First-principles data

When a neutral interstitial carbon atom in Mg14NiSn [P-6m2] (supercell size: 32 atoms, reference: pure elements) is calculated with DFT-LDA (remark: doubtful: it includes the strain energy of another functional's geometry), the energy of formation is 1.8 eV.
We ran DFT-LDA on a neutral iron antisite on the titanium site in Ti3FeAl3Si2 [P31m] (27-atom simulation cell) (remark: doubtful) and found that its M_tot per cell is 1.598 μB.
When the (001) facet of Ta4WC5 [I4/mmm] (11.0 Å thick film) is calculated with MACE-MPA-0 (machine-learned potential), the surface energy γ is 2.0 J m-2.
We ran GGA-PBEsol on the (110) facet of Co4PtNi [Pmm2] (4.1 Å thick film) and found that its net magnetization is 1.4 μ_B/atom.
When a neutral vacancy on the gold sublattice in Ba3SrAu4 [Im-3m] (supercell size: 32 atoms, reference: pure elements) is calculated with HSE (remark: doubtful: it includes the strain energy of another functional's geometry), the energy of formation is 1.2 eV.
When arsenic substituting for selenium in AlSeI [C2/m] (substitution level 1/12) is calculated with rVV10 (remark: doubtful), the M_tot per cell is 0.190 μB and the maximum site-projected spin moment is 0.029 μB.
When beryllium substituting for germanium in zirconium germanate [C2/c] (substitution level 1/4) is calculated with DD-r2SCANH, the calculated widest DOS gap near the Fermi level EF is 3.144 eV, the calculated HOMO-LUMO gap is 2.516 eV, the M_tot per cell is 2 μB and the maximum site-projected spin moment is 0.714 μB.
When a neutral Rh-on-Hf antisite (next to 9 Hf and 4 Rh) in Hf4RhCu [P4/mmm] (24-atom cell, from the pure elements) is calculated with GGA-PBEsol, the energy of formation is 0.4 eV.
We ran GGA-PBEsol on the (10-10) surface of La6IrCo [R-3] (5.9 Å film) and found that its surface energy γ is 0.5 J m-2.
When a neutral Pt vacancy (8-fold site) in Nb4Pt5Sn5 [I-4] (28-atom cell, from the pure elements) is calculated with HSE (remark: doubtful: it includes the strain energy of another functional's geometry), the energy of formation is 4.8 eV.
When a neutral vacancy on the aluminum sublattice (next to 11 Al and 1 In) in InAl8 [I4/mmm] (27-atom simulation cell) is calculated with r²SCAN, the mean radial displacement of the defect's first coordination shell (positive outward) is -0.036 Å and the largest atomic shift in the host crystal is 0.277 Å.
We ran AM05 on a neutral vacancy on the tantalum sublattice (site 3 of 3) in Ta3Mo [P-1] (32-atom simulation cell) and found that its DOS within ~0.4 eV of EF is 1.007 states/eV per atom.
When the (100) facet of La3PdZn [C2/m] (8.2 Å thick film) is calculated with HSE, the DOS within ~0.2 eV of EF is 0.813 states/eV per atom.
When silicon substituting for aluminum (7-fold site) in Mg3Ag2Al7 [R-3m] (substitution level 1/28) is calculated with r²SCAN, the mean distance between the dopant and its 7 nearest neighbours is 2.680 Å.
We ran HSE on the (11-20) surface of In3GaPAs3 [P3m1] (10.5 Å film) and found that its calculated band-gap energy is 1.6 eV.
When Nb substituting for Ti (8-fold site) in Ti5Si3 [P63/mcm] (1 in 20) is calculated with PET-OMAD-S (machine-learned potential), the energy of substitution is 0.2 eV.
We ran GAM on the (010) facet of diiron carbide [Pbcm] (9.7 Å thick film) and found that its work function φ is 4.6 eV.
When Ti8Al3Ga3 [C2/m] is calculated with vdW-DF2 (remark: doubtful: it includes the strain energy of another functional's geometry), the enthalpy of formation is -0.3 eV/atom.
When TaTiW4Re8 [Amm2] is calculated with GGA-PBEsol, the volume is 15 Å3/atom.
When Fe8Ni2InGa3 [Pm] is calculated with PET-OMat-S (machine-learned potential), the enthalpy of formation is -0.1 eV/atom.
When the (100) facet of SrMoNiP2 [I-4m2] (3.9 Å thick film) is calculated with PBEsol+SOC, the calculated band-gap energy is 0.0 eV.
We ran SOGGA on the (110) facet of MnNi3Ga [C2/c] (7.8 Å thick film) (remark: doubtful: it includes the strain energy of another functional's geometry) and found that its surface energy γ is 2.4 J m-2.
We ran GGA-PBEsol on LaMnTiGe2 [I-4m2] and found that its net magnetization is 0.3 μ_B/atom.
We ran PET-MAD-S 1.6 (machine-learned potential) on the (010) facet of CdHg2SeTe2 [Cmc21] (7.8 Å thick film) and found that its surface energy γ is 0.2 J m-2.